DFT results

| compound | system | theory | remark | result |
|---|---|---|---|---|
| aminated monoclinic HfO2(001), with 3.8 bridging NH2 and 3.8 bridging OH per nm² | MoF6 adsorbed, 1.06 nm² cell, gas at 10 Pa | transition-state theory on HSE06-D3(BJ)//r²SCAN+rVV10 | not checked against measurements; includes a surface proton's move; the slab has a lower form | log10 of the equilibrium fractional coverage of the molecular (non-dissociated) precursor state at 250 °C, ignoring its reactions -1.8 |
| amorphous MoO3 with 4.1 OH/nm² (model of the native oxide on Mo) | reaction O-H* + Hf(NMe2)4 → O-Hf(NMe2)3* + HNMe2 (Hf(NMe2)4 = tetrakis(dimethylamido)hafnium) at a full inhibitor layer of 3-hexyne (bound by hexyne + H* → C6H11*; 2.7 per nm²), less one molecule per cell,, 1.46 nm² surface unit cell | HSE06-D3(BJ)//r²SCAN+rVV10 | not checked against measurements; a surface atom is drawn up, over an unknown barrier; from a constrained structure, not a true saddle; one patch of a glass that a learned potential made | TS energy relative to separated reactants -1.02 eV |